| Crystal | System | Method | Remark | O K-edge XANES onset shift (same atom, with defect minus without) [eV] | E_centroid(with defect) − E_centroid(without defect) for the same atom's O K-edge absorption [eV] |
|---|---|---|---|---|---|
| amorphous InZnO_x (In/Zn = 2/1) | O atom (neighbours In at 2.12 Å (which has 5 O), In at 2.13 Å (5 O), In at 2.42 Å (5 O), In at 2.49 Å (6 O); 2.44 Å from the defect) at an O vacancy (charge +2; the missing O was bonded to 4 In; nearest metals In at 2.4 Å, In at 2.4 Å, In at 2.7 Å, In at 2.9 Å and Zn at 3.6 Å) | LAK with a full core hole on r2SCAN geometries | such values missed their lab check; a learned potential made the glass | -0.29 | -0.29 |
| amorphous In-Ga-Zn oxide (In:Ga:Zn = 2:3:1) | O atom (neighbours Zn at 1.98 Å (which has 5 O), In at 2.14 Å (6 O), In at 2.22 Å (4 O), In at 2.35 Å (6 O); 3.53 Å from the defect) at an O vacancy (charge 0; the missing O was bonded to 1 In, 1 Ga and 1 Zn; nearest metals In at 1.8 Å, Ga at 2.0 Å, Zn at 2.2 Å, In at 3.3 Å and In at 3.5 Å) | r2SCAN with a full core hole | such values missed their lab check; a learned potential made the glass; includes a lasting rearrangement of the glass | -0.20 | 0.19 |
| amorphous InZnO_x (In/Zn = 1/3) | O atom (of a hydroxyl; neighbours Zn at 2.01 Å (which has 4 O), In at 2.10 Å (5 O), In at 2.54 Å (6 O); H at 0.997 Å; 1.0 Å from the defect) at interstitial H (charge +1; as a hydroxyl; nearest metals Zn at 2.3 Å, Zn at 2.5 Å, In at 2.8 Å, In at 2.8 Å and In at 3.0 Å) | r2SCAN with a full core hole | such values missed their lab check; a learned potential made the glass; includes a lasting rearrangement of the glass | 1.42 | 1.28 |
| In-Ga-Zn oxide (amorphous, 3:2:1 metal atomic ratio) | O atom (of a hydroxyl; neighbours Zn at 1.97 Å (which has 5 O), Zn at 2.16 Å (4 O), In at 2.22 Å (6 O); H at 0.984 Å; 0.98 Å from the defect) at interstitial H (charge +1; as a hydroxyl; nearest metals Zn at 2.4 Å, In at 2.5 Å, Zn at 2.5 Å, Ga at 2.6 Å and Zn at 2.7 Å) | LAK with a full core hole on r2SCAN geometries | such values missed their lab check; a learned potential made the glass | 2.29 | 0.94 |
| amorphous InGaZnO4 | O atom (of a hydroxyl; neighbours Zn at 2.03 Å (which has 4 O), Zn at 2.07 Å (5 O), In at 2.35 Å (6 O); H at 0.970 Å; 0.97 Å from the defect) at interstitial H (charge +1; as a hydroxyl; nearest metals In at 2.5 Å, Zn at 2.5 Å, Zn at 2.5 Å, Ga at 2.8 Å and Zn at 3.1 Å) | r2SCAN with a full core hole | such values missed their lab check; a learned potential made the glass | 2.13 | 0.80 |
| In-Ga-Zn oxide (amorphous, 5:1:6 metal atomic ratio) | O atom (of a hydroxyl; neighbours In at 2.24 Å (which has 6 O), In at 2.25 Å (5 O), Zn at 2.27 Å (5 O); H at 0.970 Å; 0.97 Å from the defect) at interstitial H (charge +1; as a hydroxyl; nearest metals In at 2.6 Å, In at 2.6 Å, Zn at 2.7 Å, Zn at 2.7 Å and In at 3.0 Å) | LAK with a full core hole on r2SCAN geometries | such values missed their lab check; a learned potential made the glass | 1.98 | 0.81 |
| amorphous InGaO_x (In/Ga = 2/1) | O atom (of a hydroxyl; neighbours In at 2.09 Å (which has 5 O), In at 2.14 Å (6 O), In at 2.55 Å (6 O); H at 0.992 Å; 0.99 Å from the defect) at interstitial H (charge +1; as a hydroxyl; nearest metals In at 2.5 Å, In at 2.5 Å, In at 2.8 Å, In at 3.0 Å and In at 3.1 Å) | r2SCAN with a full core hole | such values missed their lab check; a learned potential made the glass | 2.08 | 0.99 |
| amorphous InZnO_x (In/Zn = 5/1) | O atom (neighbours Zn at 1.88 Å (which has 4 O), In at 2.02 Å (5 O), In at 2.08 Å (6 O); 3.49 Å from the defect) at an O vacancy (charge +2; the missing O was bonded to 4 In; nearest metals In at 2.3 Å, In at 2.7 Å, In at 2.7 Å, In at 2.9 Å and In at 3.5 Å) | LAK with a full core hole on r2SCAN geometries | such values missed their lab check; a learned potential made the glass; includes a lasting rearrangement of the glass | -0.16 | 0.04 |
| In-Ga-Zn oxide (amorphous, 10:1:1 metal atomic ratio) | O atom (neighbours Zn at 1.86 Å (which has 4 O), In at 2.08 Å (6 O), In at 2.14 Å (4 O); 2.7 Å from the defect) at an O vacancy (charge 0; the missing O was bonded to 2 In, 1 Ga and 1 Zn; nearest metals In at 1.4 Å, Ga at 1.7 Å, In at 2.5 Å, Zn at 2.6 Å and In at 3.5 Å) | LAK with a full core hole on r2SCAN geometries | such values missed their lab check; a learned potential made the glass | -0.24 | 0.34 |
| amorphous In-Ga-Zn oxide (In:Ga:Zn = 1:4:1) | O atom (neighbours Ga at 1.86 Å (which has 5 O), Ga at 1.86 Å (3 O); 3.15 Å from the defect) at an O vacancy (charge 0; the missing O was bonded to 3 Ga; nearest metals Ga at 1.5 Å, Ga at 1.7 Å, Ga at 2.5 Å, Ga at 3.3 Å and Ga at 3.5 Å) | LAK with a full core hole on r2SCAN geometries | such values missed their lab check; a learned potential made the glass | -0.44 | 0.03 |
| amorphous InGaO_x (In/Ga = 1/5) | O atom (of a hydroxyl; neighbours Ga at 1.87 Å (which has 5 O), In at 2.19 Å (5 O); H at 0.978 Å; 0.98 Å from the defect) at interstitial H (charge +1; as a hydroxyl; nearest metals Ga at 2.4 Å, Ga at 2.5 Å, In at 2.7 Å, Ga at 2.8 Å and Ga at 3.0 Å) | r2SCAN with half a core hole | such values missed their lab check; a learned potential made the glass | 2.36 | 1.31 |
| amorphous GaZnO_x (Ga/Zn = 5/1) | O atom (of a hydroxyl; neighbours Ga at 2.03 Å (which has 4 O), Ga at 2.10 Å (5 O), Zn at 2.36 Å (5 O); H at 0.981 Å; 0.98 Å from the defect) at interstitial H (charge +1; as a hydroxyl; nearest metals Ga at 2.4 Å, Ga at 2.4 Å, Ga at 2.5 Å, Ga at 2.9 Å and Zn at 3.1 Å) | r2SCAN with half a core hole | such values missed their lab check; a learned potential made the glass | 1.67 | 1.06 |
| amorphous In-Ga-Zn oxide (In:Ga:Zn = 4:2:3) | O atom (neighbours Ga at 1.89 Å (which has 4 O), Zn at 1.97 Å (4 O), In at 2.13 Å (5 O), In at 2.21 Å (5 O); 2.91 Å from the defect) at an O vacancy (charge +2; the missing O was bonded to 1 In, 1 Ga and 2 Zn; nearest metals Zn at 2.1 Å, In at 2.5 Å, Ga at 2.6 Å, Zn at 2.7 Å and Zn at 3.5 Å) | r2SCAN with a full core hole | such values missed their lab check; a learned potential made the glass; includes a lasting rearrangement of the glass | 0.98 | 0.13 |
| In-Ga-Zn oxide (amorphous, 1:2:1 metal atomic ratio) | O atom (of a hydroxyl; neighbours Ga at 1.87 Å (which has 4 O), Zn at 2.10 Å (5 O); H at 0.985 Å; 0.98 Å from the defect) at interstitial H (charge +1; as a hydroxyl; nearest metals Ga at 2.4 Å, Ga at 2.8 Å, Ga at 2.8 Å, Zn at 2.8 Å and Ga at 2.9 Å) | r2SCAN with half a core hole | such values missed their lab check; a learned potential made the glass; includes a lasting rearrangement of the glass | 2.03 | 0.94 |
| amorphous In-Ga-Zn oxide (In:Ga:Zn = 3:1:1) | O atom (neighbours Zn at 1.91 Å (which has 4 O), Zn at 1.97 Å (3 O), In at 2.04 Å (4 O); 2.39 Å from the defect) at an O vacancy (charge 0; the missing O was bonded to 2 In and 2 Zn; nearest metals Zn at 1.6 Å, Zn at 1.8 Å, In at 1.8 Å, In at 2.5 Å and Zn at 3.7 Å) | LAK with a full core hole on r2SCAN geometries | such values missed their lab check; a learned potential made the glass | -0.36 | 0.10 |